First-principles data

With r2SCAN+rVV10, we obtain for Li3BO3 (trilithium borate) [P63/m, no. 176] a lowest zone-center optical phonon frequency of 140 cm^-1 and a maximum zone-center phonon frequency with LO-TO splitting of 1389 cm^-1.
Calculations on NaSi3BO8 [P-1, no. 2] with r2SCAN+rVV10 yield a lowest zone-center optical phonon frequency of 86 cm^-1 and a maximum zone-center phonon frequency with LO-TO splitting of 1257 cm^-1.